Compound  Space group  Case  Theory  Remark  Result
additional lanthanum atom in the amorphous GeO2 matrix  -  charge state 0, ground-state site in each structural model, averaged over models  DD-PBE0 on r²SCAN geometries  not checked against measurements; a learned potential made the glass; charge or spin leaves the guest in some cells  solution energy (against a free La atom) -8.08 eV
Mo3Al  Pm-3n, No. 223  Ge_Mo  optB86b-vdW on r²SCAN geometries  not checked against measurements  solution energy (against bulk Ge and bulk Mo) 1.57 eV
Ni3Al (trinickel aluminide)  Pm-3m, No. 221  Br_i, minimum-energy position, Br with 6-fold Ni coordination, matrix Ni forced off lattice sites, for HBr decomposing to dissolved Br and free H2  PBEsol on rescaled r²SCAN geometries  not checked against measurements; run without spin, though r2SCAN would give the crystal moments; the small cell strains the interstitial, raising its energy  solution energy (without zero-point energy) 5.59 eV; solution energy (with zero-point energy from r2SCAN) 5.61 eV
RhAl (rhodium aluminide)  Pm-3m, No. 221  Nb_Rh  r2SCAN  not checked against measurements  solution energy (against bulk Nb and bulk Rh) 3.04 eV
Hf (hafnium)  P63/mmc, No. 194  C_i, C in its ground-state site, adjacent to 6 Hf, carbon reference state: diamond  r2SCAN  this method missed its lab check on heats of solution  solution energy (without zero-point energy) -2.16 eV
additional nickel atom in the amorphous Al3O3N matrix  -  +2 charge state, Fermi level at the middle of the gap, averaged over supercells using the most stable site in each  r2SCAN  not checked against measurements; a learned potential made the glass; the glass settled further in some cells  solution energy (against bulk Ni) 2.35 eV; solution energy (against a free Ni atom) -2.24 eV
Ti2CN  I41/amd, No. 141  Bi_C, alloy with an ordered atomic arrangement  RPBE on r²SCAN geometries  not checked against measurements  solution energy (against bulk Bi and diamond) 9.92 eV
Ta2AlC  P63/mmc  Cd on Al's site  PBEsol on r²SCAN geometries  not checked against measurements  solution energy (against bulk Cd and bulk Al) 0.96 eV